Computed values

tetragonal Y₂AgSb₄ in P4̄m2 by r²SCAN+rVV10 -> DOS(EF) 0.40 per eV per atom
K2MoO4 in C2/m by DFT-r2SCAN -> bulk modulus divided by modulus of rigidity 3.06, speed of sound (longitudinal) 3.88 km s⁻¹, shear wave velocity 1.85 km s⁻¹, average sound velocity 2.08 km s⁻¹, Debye temperature θD 236 K, κL,min 0.61 W/(m K)
tetragonal Mg₂ZrTi in P4mm by DFT-r2SCAN -> volume-normalized absorption cross section of a small nanosphere in water (400–700 nm) 12 μm²/μm³, volume-normalized absorption cross section of a small nanosphere in water (700–1350 nm) 3.6 μm²/μm³
La4SbP3 in Pmmm by r²SCAN+rVV10 -> first-neighbor distance r(La–P) 2.98 Å, first-neighbor distance r(La–Sb) 3.10 Å
orthorhombic Tl₂Pd₃(P₂O₇)₂ in Imma by DFT-r2SCAN -> electron effective mass along a 1.0 m_e, electron effective mass along b 1.8 m_e, effective electron mass in the c direction 16 m_e
tetragonal Sr₃SbSe₄ in I4/mmm by r²SCAN+rVV10 -> mean atoms-in-molecules (AIM) basin volume for Sr 19.3 Å^3, mean atoms-in-molecules (AIM) basin volume for Sb 28.5 Å^3, mean atoms-in-molecules (AIM) basin volume for Se 37.4 Å^3
monoclinic Na₂CuRhF₈ in C2/m by r²SCAN+U -> μ_0M_s 0.15 T
tetragonal Nb₂Co₂Au in P4/mbm by DFT-r2SCAN -> volume-normalized absorption cross section of a small nanosphere in water (400–700 nm) 8.1 μm²/μm³, volume-normalized absorption cross section of a small nanosphere in water (700–1350 nm) 3.9 μm²/μm³